Simulation summary

At the r2SCAN level, RbIn4I5 in I4/m shows an average electron effective mass of 0.40 m0.
According to PBEsol, trigonal Mg4Ra4Sb3PH4 in P3m1, no. 156 has an average electron effective mass of 0.35 m0.